DFT results

Q: What does PBEsol ΔSCF on r2SCAN geometries give for Mg on Zr's site next to Ta on Zr's site in monoclinic ZrO2 (space group P21/c) (charge -1, atom: Ta with 7 O at 1.95 to 2.26 Å, part of the defect) (remark: such values missed their lab check, which had only other elements; the frozen core may make Ta's shifts 10 to 20% too large)?
A: The Ta 4f BE shift referenced to the tantalum-on-zirconium defect with charge +1 is -0.48 eV.

Task: estimate the r2SCAN+rVV10 result for the reaction Si-N + HBr → Si-Br + H-N of one molecule with one Si-N bond in Si28B24N54C8H10 model of amorphous SiBCN with 8 at.% hydrogen (at one 1.67 Å bond picked as typical, with the attacked Si bonded to 3 N and 1 C, and the leaving N to 3 Si at angles of 124° and 140° to the bond, at the transition state) (remark: the glass is a bond-switching model; other bonds change too; the attacked bond doesn't fully break).
Answer: ν_imag (rest of the glass frozen) 513 cm⁻¹, internuclear distance r between the attacked silicon and the leaving nitrogen 1.67 Å, distance of the molecule's bromine atom from the attacked silicon atom 2.28 Å, r(Br_mol···H_transferred) 1.59 Å and r(leaving N···transferred H) 1.76 Å

Task: estimate the r2SCAN molecular dynamics result for one impact of a neutral 25 eV Ar atom on α-quartz SiO2(0001) with a geminal silanol coverage of 9.7 nm⁻² after HCl addition at 5.6 nm⁻² (incident along the normal, on a line that passes 1.41 Å from Cl 2.6 Å above the top and 1.92 Å from H 2.7 Å above the top, slab at 0 K, depths below the host's highest atom, negative above it) (remark: one trajectory, not a mean).
Answer: projectile nearest-neighbour distance after 1.2 fs 3.67 Å, projectile nearest-neighbour distance after 7.1 fs 3.09 Å, projectile nearest-neighbour distance after 13 fs 2.54 Å, projectile nearest-neighbour distance after 19 fs 2.10 Å, projectile nearest-neighbour distance after 24.1 fs 1.96 Å and projectile nearest-neighbour distance after 26.7 fs 2.00 Å

Q: What does r2SCAN ΔSCF on r2SCAN+rVV10 geometries give for a Cl atom (bonded to Cl) of intact adsorbed Cl2 on fluorinated m-HfO2(001) with 7.6 bridging F/nm² (surface coverage 0.95 nm⁻²) (remark: its lab check passed, but had no case like this; one of several forms of this termination; the surface is metastable, as it has a lower form; less sure, as electrons probably drifted into a level that the hole pulls down)?
A: The Cl 2p3/2 core ionization energy (relative to the vacuum level of the surface with no adsorbate, calibrated using one experimental peak) is 205.81 eV.

Task: estimate the HSE06 result for an O vacancy with added N near the interface of amorphous ZrO2 on amorphous Al2O3 (0.1 Å into the amorphous Al2O3 from interface 1) (remark: one site in one model; this method missed its lab check).
Answer: one third of the trace of the 14N hyperfine tensor A, atom with the most spin, charge state 0 23.2 MHz

Q: What does r2SCAN-D4//ωB97X-D3(BJ) give for the gas-phase reaction WO2(OH)Cl + H2O → WO2(OH)2 + HCl (remark: the same calculation in ωB97M-V missed its lab check on activation energies)?
A: The ΔH‡(298 K) relative to separated reactants on the singlet surface is 24.3 kJ/mol.

Task: estimate the r2SCAN-D4//ωB97X-D3(BJ) result for the formation of RuH(GeH3)(tmm)(CO)2 from Ru(tmm)(CO)2 and GeH4 via gas-phase oxidative addition (tmm: trimethylenemethane) (remark: the same calculation in ωB97M-V missed its lab check on transition metals' reaction enthalpies; a species has a lower, rearranged form; the bond is only partly broken in the product).
Answer: enthalpy change of the reaction at 298 K -106.6 kJ/mol

Q: What does RPBE on rescaled rev-vdW-DF2 geometries give for substitutional Sn at the Mo site 4.6 Å below the Si-terminated (10-11) surface of hexagonal MoSi2 (remark: the same calculation in rev-vdW-DF2 missed its lab check on pure metals)?
A: The ΔE_sub for host + α-Sn(s) → Sn-substituted host + Mo(s) is 5.25 eV.

Task: estimate the LAK on r2SCAN geometries result for an O atom (bonded to 4 In; 2.73 Å from the defect) at an O vacancy (charge 0; the missing O was bonded to 3 In and 1 Ga; nearest metals In at 1.8 Å, In at 2.0 Å, Ga at 2.1 Å, In at 2.7 Å and Ga at 3.7 Å) in amorphous In-Ga mixed oxide with a molar In-to-Ga ratio of 3:1 (remark: such values missed their lab check; a learned potential made the glass; it may ionize in a larger cell).
Answer: ¹⁷O quadrupole coupling C_Q (eQV_zz/h) 6.29 MHz

Task: estimate the HISS result for near-interfacial interstitial H in a stack of nitrided SiO2 on the polar faces of 4H-SiC (SiO2/C-face 4H-SiC(000-1) after nitridation, within the amorphous SiO2 layer 0.3 Å from interface 2, q = +1: bound to 1 N, q = -1: bound to 1 C) (remark: one site in one model; shallow levels aren't counted; includes a wider rearrangement of the stack; its rebonding leaves an atom further out short of a bond).
Answer: stable charge state in the p-type limit (E_F at the top of the 4H-SiC valence band) 1 e and defect charge state with the Fermi level at the conduction band edge of 4H-SiC -1 e

Q: What does PBEsol give for bcc W Σ5 (210)[001] symmetrical tilt grain boundary with Ag impurity (solute concentration at the boundary of 1 atom/0.90 nm²) (remark: the same calculation in r2SCAN missed its lab check)?
A: The energy change on moving the solute from a substitutional site in bulk W to the most stable segregation site is -1.32 eV.

Q: What does r2SCAN-D4//ωB97X-D3(BJ) give for the gas-phase dissociative ionization e⁻ + InCl(NMe2) → InCl + NMe2⁺ (rearranged) + 2 e⁻ (remark: not checked against measurements)?
A: The thermochemical reaction threshold ΔE(0 K) is 6.52 eV.

Q: What does HSE06 give for an Os_In center in cubic In2O3 (charge +3, spin 1, on the In site with 6 O at a mean 2.19 Å, about C2 symmetry, nucleus: O with 1 Os at 1.85 Å and 3 In at 2.38 to 2.44 Å, 1.85 Å from the atom with the most spin, mean of 2 alike)?
A: The ¹⁷O isotropic hyperfine coupling constant is -4.95 MHz, the ¹⁷O dipolar hyperfine coupling T (A∥ = a_iso + 2T) is -9.05 MHz, the eQV_zz/h at the ¹⁷O nucleus is -6.07 MHz, the η_Q is 0.54, the spin-up minus spin-down electron count in the atom's Voronoi cell is 0.111 electrons and the local s-channel spin population (PAW-sphere projection) is 0.002 electrons.

Task: estimate the HSE06 result for a Ni_Ta center in ferroelectric LiTaO3 (remark: less sure for a partly filled d or f shell; a charge may not be stable; the carriers may be the host's own; the host's gap is unsure; this method missed its lab check).
Answer: triple donor level (2+/3+) above E_v 1.02 eV and triple donor level (2+/3+) below E_c 4.41 eV

Task: estimate the r2SCAN ΔSCF on HSE06 geometries result for a Hf atom (bonded to 6 O at 2.00 to 2.25 Å; 2.3 Å from the defect's centre; 4.0 Å into the monoclinic HfO2 from the interface) at an O vacancy (charge +2; 5.9 Å into the monoclinic HfO2 from the interface) in a stack of monoclinic HfO2(001) film on an amorphous SiO2 substrate (remark: atoms' shifts narrowly missed their lab check; one small model of the interface; the frozen core made Hf's shifts 21% too large in test molecules).
Answer: Hf 4f XPS peak shift on the binding-energy scale, measured from the mean position inside the defect-free monoclinic-phase HfO2 0.56 eV

Task: estimate the PBEsol on rescaled r2SCAN geometries result for an added sulfur atom in amorphous WSi2 (in one cell, at the highest saddle of the easiest endless path, with nearby atoms Si 2.17, W 2.36, W 2.37, Si 2.45, W 2.78 Å away, without zero-point energy) (remark: not checked against measurements; for H in metallic glasses such barriers are mostly above the measured ones; a learned potential made the glass).
Answer: permeability activation energy E_Φ per atom referenced to ³S2(g) 2.29 eV